First-principles data

| formula | symmetry | system | theory | remark | result |
|---|---|---|---|---|---|
| CsRbPtC2 | P3m1, trigonal | (11-20) facet, thickness t = 5.5 Å | HSE12 | - | calculated Eg (direct) 1.941 eV |
| Fe8Pt4NiPd | Amm2, orthorhombic | - | DFT (PBEsol) | - | D_calc 13.13 g/cm³; average nearest-neighbor distance 2.499 angstrom; unit-cell parameter a 3.923 angstrom; unit cell dimension b 3.924 angstrom; cell length c 22.88 angstrom; mean Ni–neighbor distance (13 nearest neighbors) 2.685 angstrom |
| CaPdPtGe2 | P4/nmm | (100) surface, 6.5 Å film | HSE06 hybrid DFT | doubtful: it includes the strain energy of another functional's geometry | surface energy 1.02 J/m2 |
| FeCoSb4 | P2/m, monoclinic | (110) facet, thickness t = 11.2 Å | r2SCAN meta-GGA | doubtful: it includes the strain energy of another functional's geometry | surface energy 0.87 J/m2 |